Computed values

r2SCAN with hybrid band edges predicts that the a-Al0.5Ti0.5O1.5N0.17/3C-SiC insulator-semiconductor interface (remark: a learned potential made the glass; this method failed its lab check) has a conduction band offset (insulator relative to the semiconductor) of 0.93 eV and a valence band offset (semiconductor relative to the insulator) of 1.72 eV.
r2SCAN+rVV10 with HSE06 band edges predicts that R-3m MoB2(10-14) on R-3m KPrTe2(0001) (remark: this method failed a lab check: a barrier's change between two metals on one substrate; 4f levels left out) has an n-type SBH of 1.66 eV and a p-type SBH of -0.06 eV.
r2SCAN+rVV10 with HSE06 band edges predicts that orthorhombic PtGe2(101) on a tetragonal CdZnTe2(001) [zincblende (100)] substrate (remark: this method failed a lab check: a barrier's change between two metals on one substrate) has an n-type SBH of 0.69 eV and a p-type SBH of 0.84 eV.
r2SCAN+rVV10 with HSE06 band edges predicts that Hf(0001)/GaPO4(01−12) (berlinite structure) has an n-type SBH of 2.25 eV.